Calculated properties

Crystal  Symmetry  Case  Functional  Remark  Result
ZnS  No. 156  -  r2SCAN  -  highest linear electro-optical (Pockels) coefficient 2.06 pm/V; max. electro-optic FOM (n³r) 26.1 pm/V; maximum n³r/ε with ε along the applied field 3.05 pm/V
Sr2Au3ZnGe4  No. 115  -  PBEsol with spin–orbit coupling  -  relative increase in electrical resistivity with temperature at room temperature 0.35 % per K; ρ(77 K) 6.6 micro-ohm cm; lowest 8 nm nanowire resistivity among the three axes at room temperature 42 micro-ohm cm; current-weighted MFP at room temperature 6.2 nm; τ_Drude (300 K) 7.8 fs; carrier thermal conductivity at room temperature according to the Wiedemann–Franz law 23 W/(m K)
Y3GaN  No. 221  -  r2SCAN  -  λ 0.24; share of the total EPC constant due to the three lowest-frequency phonon branches 20 %; critical temperature for superconductivity 0.00 K; anisotropic Tc 0.00 K; electronic specific heat coefficient γ including electron-phonon enhancement 5.4 mJ/(K² mol of formula units); N(EF) for both spins 0.37 per eV per atom
Ba4FeTi2O10  No. 64  -  r2SCAN+U  -  single-axis rms displacement u_rms (Ba, 298 K) 0.087 Å; single-axis rms displacement u_rms (Fe, 298 K) 0.065 Å; single-axis rms displacement u_rms (Ti, 298 K) 0.067 Å; single-axis rms displacement u_rms (O, 298 K) 0.095 Å
silver jarosite (AgFe3(SO4)2(OH)6)  -  -  r2SCAN+U  -  mean onsite force constant of the silver atoms 28 N/m; mean onsite force constant of the iron atoms 264 N/m; mean onsite force constant of the hydrogen atoms 263 N/m; mean onsite force constant of the sulfur atoms 1204 N/m; mean onsite force constant of the oxygen atoms 371 N/m
CdSnP2 chalcopyrite  -  conduction electrons  HSE06 with spin–orbit coupling  -  Seebeck coefficient S at T = 900 K and doping concentration 1e+18 cm⁻³ -346 μV/K; Seebeck coefficient S at T = 900 K and doping concentration 1e+19 cm⁻³ -169 μV/K; Seebeck coefficient S at T = 900 K and doping concentration 1e+20 cm⁻³ -93 μV/K
alpha-Ta3Ge  -  T = 600 K  r2SCAN  -  cutoff frequency for 50% of the phonon heat transport in 100 nm grains 52 1/cm; cutoff frequency for 90% of the phonon heat transport in 100 nm grains 105 1/cm
HgCd2Te3  Cc  -  r2SCAN with spin–orbit coupling  The undoped crystal's own electrons and holes change the coefficient by 10 μV/K or more up to 10¹⁸ per cm³ at 600 K and up to 10¹⁹ at 900 K, and the second set's often at heavier doping and lower temperature too. Those values, of which some even have their sign reversed, hang on the gap, and on giving electrons and holes the same relaxation time. r2SCAN usually makes a gap too narrow. HSE06 gives these bands a gap of 0.72 eV  Seebeck coefficient at zero doping and T = 300 K -507 μV/K; Seebeck coefficient at zero doping and T = 600 K -247 μV/K; Seebeck coefficient at zero doping and T = 900 K -164 μV/K